Q: What does TASK on r2SCAN geometries give for P63mc ZnO containing 2.6×10²¹ cm⁻³ of Ta_Zn substitutional defects (6.25% of Zn sites) (periodic array of neutral dopants, at the undoped r2SCAN lattice, site symmetry 1, no spin-orbit coupling) (remark: not checked against measurements; the host is distorted throughout the cell; another form is close in energy, and other methods may prefer it; its carriers are neither clearly free nor bound)?
A: The mean position above E_v of the Ta d level in the conduction band is 4.89 eV, the lowest energy of the tantalum d level in the conduction band, referenced to the top of the valence band is 4.00 eV, the top of the Ta-derived d level resonant in the conduction band, referenced to E_v is 5.99 eV, the occupied fraction of the conduction-band tantalum d level is 0.0 % and the percentage tantalum character of the resonant Ta d level in the conduction band is 55 %.